First-principles data

crystal  space group  case  functional  remark  result
Cd₂SSe  P4̄m2, no. 115  [100]–[001] shear strain: +3.6%  MACE-MPA-0 (machine-learned potential)  -  lowest optical phonon at the zone centre (negative if imaginary) 43.21 cm⁻¹
HfGeSi2O8  Imm2  -2% biaxial strain in the (001) plane  DFT (PBEsol)  -  lattice constant a 6.043 Å; lattice constant b 6.267 Å; lattice constant c 5.881 Å; density 6.490 g/cm³; mean distance to the nearest neighbour 1.806 Å; shortest distance from Si to its first shell of neighbours 1.750 Å
GeO₄Si  P2, no. 3  -0.5% uniaxial deformation along [001]  HSE06@PBE  -  computed band gap 6.4 eV
IrLaP  I4₁md, no. 109  -2.25% biaxial strain parallel to (110), zero out-of-plane strain  r2SCAN meta-GGA  without LO-TO splitting  top optical phonon 368 cm⁻¹
SSeSn  P6̄m2, no. 187  at the lattice parameters of MoSSe  DFT (PBE)  -  density of states within about 0.2 eV of the Fermi level 0.447 states/eV per atom
spinel MgIn2O4  Fd-3m  at 10 GPa  MACE-MPA-0 (machine-learned potential)  -  volume 12 Å³ per atom
As₂Ga₃InN₂  Pm, no. 6  at p = 8 GPa  SevenNet-l3i5 (machine-learned potential)  -  volume 17 Å³ per atom
B1 strontia  -  +1% uniaxial deformation along [001]  rigid-ion Morse (force field)  -  energy relative to the unstrained cell 0.827 meV/atom; uniaxial stress, positive in tension 1.527 GPa
O₃SbTl  R3̄, no. 148  -  DFT-LDA  doubtful: it relaxed to a cell whose proportions differ from the given one's by over 8%  mean electron mass 1.61 electron masses
PtS₄Sn  P3̄m1, no. 164  -  PBE+D3(BJ)  -  static permittivity 17
Au4WO4  I4/mmm  -  DFT-LDA  -  energy of formation -0.5 eV per atom
AuGd₂Sn₄  P4̄m2, no. 115  +2.4% uniaxial deformation along [100]  DFT (PBEsol)  -  volume 26 Å³ per atom
Ge₂Si  C2/m, no. 12  at p = 4 GPa  rVV10  -  computed smallest direct gap 0.998 eV
As₂Sn₃  Pn3̄m, no. 224  at p = 0.5 GPa  DFT (PBE)  -  computed band gap 0.0 eV
GeO₄Sn  Cmmm, no. 65  under biaxial strain of +2% in the (001) plane  PBEsol+D3(BJ)  -  computed smallest direct gap 0.296 eV
Br₂CdI₂Zn  Pmm2, no. 25  -  r2SCAN+D4  -  computed smallest direct gap 2.596 eV
Al₃Ba₃Ge₂Si  R32, no. 155  -  DFT-LDA  -  computed band gap 0.0 eV
Hf₃N₄Zr  Imm2, no. 44  -  DFT (PBE)  -  volume 12 Å³ per atom
tetragonal perovskite potassium niobium oxide  -  [100] axis strained by +2%, remaining dimensions unchanged  DFT (PBEsol)  -  mean distance to the nearest neighbour 2.106 Å; shortest distance from K to its first shell of neighbours 2.785 Å; longest distance from K to its first shell of neighbours 2.943 Å
CoCu  P6̄m2, no. 187  -  DFT (PBE)  -  energy of formation 0.2 eV per atom
La₂LiNiSb₄  P4̄m2, no. 115  -  PET-OMat-S (machine-learned potential)  -  elastic constant C44 29.77 GPa
Ga₂PSb  P4̄m2, no. 115  -  PBE+D3(BJ)  -  volume 24 Å³ per atom
Co₉Pb₂Sr  P4/mbm, no. 127  -  DFT (PBE)  -  energy of formation 0.2 eV per atom
YSc2N3  P-3m1  +1% uniaxial strain along [0001]  DFT (PBE)  -  energy relative to the unstrained cell 1.273 meV/atom; uniaxial stress, positive in tension 3.425 GPa